Simulation summary

| compound | case | theory | remark | (+2/+1) charge transition level above the VBM of amorphous ZrO2 [eV] |
|---|---|---|---|---|
| O vacancy with added H near the amorphous ZrO2/amorphous Al2O3 interface | 1.9 Å into the amorphous Al2O3 from interface 1 | HISS | one site in one model; a metastable level in HSE06; the passivant doesn't stay bonded at the defect; the same calculation in HSE06 missed its lab check | 2.30 |